Simulation summary

compound; symmetry; case; theory; remark; result
SrYAgSe3; #11; (010) surface, 8.2 Å film; DFT-HSE06; -; ionization potential 5.7 eV
ordered Hf0.5Zr0.5TaW2C4; #2; -; DFT-r2SCAN; -; "mass density 13.66 g/cm^3; average nearest-neighbour interatomic distance 2.178 Å; unit-cell parameter a 5.439 Å; lattice constant b 6.288 Å; cell parameter along the c axis 6.339 Å; mean interatomic distance between hafnium and its 6 nearest neighbouring atoms 2.267 Å"
W3AgRh8; P1; far pair; r2SCAN+SOC; doubtful: it includes the strain energy of another functional's geometry; pair interaction energy E_int (negative values indicate attraction) 0.013 eV
BiAsSe3; R3m; sheet, 3 layers; HISS; -; calculated Eg^dir 1.012 eV
ordered Cd4.5Zn6.5AlO12; #143; far pair; DFT-PBEsol; doubtful: the reference from which the result counts may be unsound; pair interaction energy E_int (negative values indicate attraction) 1.038 eV
TaNb2Ge2; P4/mbm; (100) surface, 3.4 Å film; r2SCAN+SOC; doubtful: it includes the strain energy of another functional's geometry; surface energy 2.4 J m-2
NaAcPb2S4; I4/mmm; (100) surface, 14.8 Å film; DFT-HSE06; -; calculated band gap Eg 1.7 eV
MgNi5P2; #71; -; BEEF-vdW; doubtful: it includes the strain energy of another functional's geometry; E_f -0.4 eV atom⁻¹
CsCl-type YIn; -; Hf replacing Y (Hf(Y)), 1 in 16; DFT-HSE06; -; DOS near EF (about ±0.4 eV) 0.476 states/eV per atom
Pt6ZnSb; #123; Ag replacing Pt (Ag(Pt)) (next to 8 Pt, 2 Sb and 2 Zn), 1 in 24; DFT-r2SCAN; -; "unit-cell parameter a 3.979 Å; cell parameter along the c axis 7.942 Å; mean distance between the dopant and its 12 nearest neighbours 2.838 Å; volumetric strain based on volume per atom 0.529 %"
Ga3PAs2; #20; neutral antisite P on the As sublattice (P(As)) (site 2 of 2), 24-atom cell, from the pure elements; r2SCAN+D3(BJ); doubtful: it includes the strain energy of another functional's geometry; formation energy E_f -0.1 eV
Li2CaAg2As2; #166; (10-11) surface, 11.2 Å film; DFT-r2SCAN; -; electron affinity 3.2 eV
Ti3W2Zn; P4/mmm; (110) surface, 9.0 Å film; rev-vdW-DF2; -; calculated band gap Eg 0.0 eV
SrHOCl; #186; I replacing Cl (I(Cl)), 1 in 8; DFT (LDA); doubtful: it includes the strain energy of another functional's geometry; energy of substitution 1.2 eV
LaCoGe2; #63; (001) surface, 6.3 Å film; HISS; -; DOS near EF (about ±0.2 eV) 0.274 states/eV per atom
Ag2CuSbTe4; #121; (100) surface, 15.5 Å film; optPBE-vdW; -; work function 5.0 eV
Fe5Sn; #164; (10-10) surface, 10.6 Å film; DFT-r2SCAN; -; "DOS near EF (about ±0.2 eV) 0.563 states/eV per atom; spin polarization ratio near the Fermi energy -43.52 %; largest single-site spin moment (m_max) 2.911 μB"
MnAlSi; #129; (001) surface, 11.4 Å film; DFT-HSE06; doubtful; work function 4.5 eV
ordered Sc0.4In0.6N; #160; -; DFT (LDA); -; calculated band gap Eg 0.9 eV
Y6PtIn2; #189; Hf replacing Y (Hf(Y)) (14-fold site), 1 in 18; r2SCAN+SOC; -; DOS near EF (about ±0.4 eV) 1.177 states/eV per atom
LaNbMnGe2; #119; (100) surface, 4.0 Å film; rev-vdW-DF2; doubtful: it includes the strain energy of another functional's geometry; surface energy 1.7 J m-2
cassiterite (SnO2); -; Ag replacing Sn (Ag(Sn)), 1 in 8; TM; doubtful: the moment doesn't fit the electron count, so bands are partly filled on this k-mesh; "net spin magnetic moment per cell 0.500 μB; largest single-site spin moment (m_max) 0.161 μB"
Y6Te3Se2; #12; neutral vacancy on the Y sublattice (V(Y)) (next to 3 Se and 3 Te), 33-atom cell, from the pure elements; PET-OMat-S (machine-learned potential); -; formation energy E_f 1.0 eV
AlIn2Ga3PAs5; R3; -; DFT-PBEsol; -; volume per atom 24 Å³ per atom